Calculated properties

Crystal & Space group & System & Theory & Result \\
\hline
AgAl3 & I4/mmm & - & PBEsol & directionally averaged resistivity–mean free path product 6.730 10⁻¹⁶ Ω m²; ab-plane ρ × λ 6.481 10⁻¹⁶ Ω m²; (ρλ)_c 7.292 10⁻¹⁶ Ω m²; Poisson's ratio (Voigt–Reuss–Hill average) 0.371; isotropic aggregate V_P 5.140 km/s; transverse elastic wave velocity in the polycrystal 2.325 km/s \\
Mo2Nb & I4/mmm & - & PBE & Debye temperature (elastic) 420.9 K \\
ordered Al0.5In0.5N & R-3m & - & PET-OMat-S (machine-learned potential) & mean atomic volume 10.7 Å³ per atom \\
AlMoNbTi & F-43m & at the lattice parameters of TiNbMoRu & revPBE & computed bandgap energy 0.00 eV \\